Computed values

ScLi2SbO (No. 123) | r2SCAN | plasma energy 1.34 eV | rms electron group velocity at E_F 6.77 ×10⁵ m/s | resistivity–mean free path product (ρλ) 186 ×10⁻¹⁶ Ω m² | ħω_p,min 0.91 eV | ħω_p (max) 1.51 eV | ρλ along the most favorable axis 144 ×10⁻¹⁶ Ω m²
La5O10Se2Cl3 (No. 12) | r²SCAN shifted to the HSE06 gap | n (λ = 589 nm, E at 28° to c) 1.87 | index of refraction along b at a wavelength of 589 nm 1.93 | refractive index n at 26° from [100] (λ = 589 nm) 1.97
lithium dysprosium erbium telluride (Li3DyEr2Te6) (No. 12) | r²SCAN+rVV10 | DOS effective mass m_d* of the conduction band 1.1 m_e | effective density of states at the conduction band edge at 300 K 2.8e+19 per cm³ | energy separation to the next conduction band 0.40 eV | effective mass of a hole (m*_h) 0.58 m_e | effective hole mass for density of states calculations 2.0 m_e | valence band effective density of states N_v at 300 K 6.9e+19 per cm³
RaLi2SiS4 (No. 121) | r2SCAN | hull distance 8 meV/atom | E_coh 4.19 eV atom⁻¹ | density ρ 3.58 g cm⁻³ | ΔE_f with SOC -1.554 eV atom⁻¹
potassium lithium iron chloride (KLiFeCl5) (No. 15) | r²SCAN+U+rVV10 | volume per atom 25.7 A^3/atom
cesium yttrium vanadium sulfide (CsYVS4) (No. 11) | r²SCAN+rVV10 | band center ε_3p − E_VBM of occupied S states -3.25 eV
YScNiPt intermetallic (No. 216) | r2SCAN | reflectance dip wavelength 460 nm | reflectivity at the bottom of the spectral dip 31 %
ZrCuAu intermetallic (No. 107) | r2SCAN | DOS at E_F with SOC 0.33 per eV per atom
YScPt4Al2 intermetallic (No. 187) | r2SCAN | abs. cross section per particle volume (small sphere in water, 400–700 nm) 19 μm²/μm³ | abs. cross section per particle volume (small sphere in water, 700–1350 nm) 6.1 μm²/μm³
TiPd5Al intermetallic (No. 123) | r2SCAN | ⟨V_Bader⟩(Ti) 9.7 Å^3 | ⟨V_Bader⟩(Pd) 18.4 Å^3 | ⟨V_Bader⟩(Al) 5.6 Å^3
MnTiTaO6 (P42nm) | r²SCAN+U | unsigned on-site spin magnetic moment (Mn, w/ SOC) 3.37 μB
Ta3Nb2W (P21/m) | r2SCAN | hyperbolic window width 0.00 eV | mean interband ε″ (800–2500 nm) 25